With PET-OMAD-S (machine-learned potential), we obtain for TiMo$_{3}$N$_{4}$ (P$\bar{3}$m1) a compression modulus of 324 GPa.
With r2SCAN, we obtain for the neutral point defect Ti$_{\mathrm{Zr}}$ in ordered Zr$_{0.4}$Ti$_{0.6}$N (C2/m) (30-atom cell, from the pure elements) a defect formation energy of 0.00 eV.
Calculations on the (11$\bar{2}$0) surface plane of RbO$_{3}$Cl (R3m) (6.1 Å film) with PBE yield an E$_{vac}$ − E$_{CBM}$ of 1.16 eV.
With WC, we obtain for the (110) surface plane of GaAs (12.2 Å film) an E$_{vac}$ − E$_{CBM}$ of 3.99 eV. In the lab, it shows an electron affinity of 4.07 eV (single crystal, (110) face, photoelectric threshold minus gap).